First-principles data

[RPBE//rev-vdW-DF2] the reaction Ru(CH3)Cp(CO)2(g) + 6 HCOOH(g) → Ru(s) + 14 CO(g) + 10 H2(g) (remark: this method missed its lab check, putting depositions too far uphill): ΔE_rxn (electronic) = 14.00 eV, Gibbs free energy change at 200 °C for gaseous reactants and products each at 1 bar = 0.13 eV, Gibbs free energy change at 300 °C for gaseous reactants and products each at 1 bar = -2.21 eV, Gibbs free energy change at 400 °C for gaseous reactants and products each at 1 bar = -4.55 eV
[RPBE//rev-vdW-DF2] reaction Mo(CH2CHCH2)Cp(CO)2(g) + 3/2 (CH3)2NNH2(g) → Mo(s) + 13/6 CH3CHCH2(g) + 3/2 CH3NCH2(g) + 3/2 HCN(g) + 2 CO(g) (remark: this method missed its lab check, putting depositions too far uphill): ΔE_rxn (electronic) = 2.21 eV, Gibbs free energy change at 200 °C for gaseous reactants and products each at 1 bar = -2.03 eV, Gibbs free energy change at 300 °C for gaseous reactants and products each at 1 bar = -2.82 eV, Gibbs free energy change at 400 °C for gaseous reactants and products each at 1 bar = -3.60 eV
[rev-vdW-DF2] the reaction RhH(PF3)4(g) + 2 H2O2(g) → Rh(s) + 4 POF3(g) + 5/2 H2(g) (remark: this method missed its lab check, putting depositions too far uphill): ΔE_rxn (electronic) = -6.37 eV, Gibbs free energy change at 200 °C for gaseous reactants and products each at 1 bar = -8.72 eV, Gibbs free energy change at 300 °C for gaseous reactants and products each at 1 bar = -9.11 eV, Gibbs free energy change at 400 °C for gaseous reactants and products each at 1 bar = -9.50 eV